Calculations on the band of the O-H stretch of hydrogen-bonded OH bonded to two Al and Ru (one mode per cell) at the reacting site after the step Ru(dmbd)(CO)3 → Ru(dmbd)(CO)2* + CO (dmbd = 2,3-dimethylbutadiene) on hydroxylated α-Al2O3(0001), with 15.3 bridging OH per nm² (1.4 nm² cell) with r2SCAN+rVV10 (remark: such values missed their lab check in r2SCAN+rVV10; the product may have lower forms; rough for a hydrogen-bonded group) yield an anharmonic vibrational frequency in the Morse approximation of 3234 cm⁻¹. With r2SCAN+rVV10, we obtain for the band of the less bonded N-H stretch of hydrogen-bonded NH2 bonded to Hf and Si (one mode per cell) at the reacting site before the step N-HfCl2(NH2)* + NH3 → N-HfCl(NH2)2* + HCl (earlier: HfCl4 binds at N-H and loses Cl as HCl, then NH3 replaces the grafted group's Cl with NH2, releasing HCl) on β-Si3N4(0001) with 6.0 NH2 and 6.0 NH per nm² (1.5 nm² cell) (remark: such values missed their lab check in r2SCAN+rVV10; rough for a hydrogen-bonded group) an anharmonic vibrational frequency in the Morse approximation of 3354 cm⁻¹. Calculations on the band of the O-H stretch of hydrogen-bonded OH bonded to Si (the 2nd highest in wavenumber of 4 such; one mode per cell) at the reacting site before the step Si-O-H* + HfCl4 → Si-O-HfCl3* + HCl (earlier: SiCl4 binds at O-H and loses Cl as HCl, then H2O replaces the grafted group's Cl with OH, releasing HCl (three times)) on α-cristobalite SiO2(101) surface with 4.9 single silanol groups per nm² (1.6 nm² cell) with r2SCAN+rVV10 (remark: such values missed their lab check in r2SCAN+rVV10; rough for a hydrogen-bonded group) yield an anharmonic vibrational frequency in the Morse approximation of 3340 cm⁻¹. Calculations on the band of the O-H stretch of hydrogen-bonded OH bonded to two Hf (2 modes per cell) at the reacting site before the step O-H* + MoF6 → O-MoF5* + HF on hydroxylated m-HfO2(-111) with 2.3 terminal and 2.3 bridging OH groups per nm² (1.3 nm² cell) with r2SCAN+rVV10 (remark: such values missed their lab check in r2SCAN+rVV10; other bonds also changed, which the equation doesn't show; rough for a hydrogen-bonded group) yield an anharmonic vibrational frequency in the Morse approximation of 2814 cm⁻¹. Calculations on the band of the O-H stretch of hydrogen-bonded OH bonded to Hf and two La (one mode per cell) at the reacting site before the step O-H* + O-HfCl3* → (O)2HfCl2* + HCl (earlier: HfCl4 binds at O-H and loses Cl as HCl) on hydroxylated hexagonal La2O3(0001) with 10.0 × 10¹⁴ OH per cm² (1.2 nm² cell) with r2SCAN+rVV10 (remark: such values missed their lab check in r2SCAN+rVV10; one of several forms of this termination; rough for a hydrogen-bonded group) yield an anharmonic vibrational frequency in the Morse approximation of 3404 cm⁻¹. Calculations on the band of the O-H stretch of hydrogen-bonded OH bonded to Ti (the higher in wavenumber of 2 such; one mode per cell) on hydroxylated TiO2 (anatase) (001), terminal OH density 4.7/nm² (1.3 nm² cell) with r2SCAN+rVV10 (remark: such values missed their lab check in r2SCAN+rVV10; the real surface's full reconstruction is left out; rough for a hydrogen-bonded group) yield an anharmonic vibrational frequency in the Morse approximation of 2745 cm⁻¹.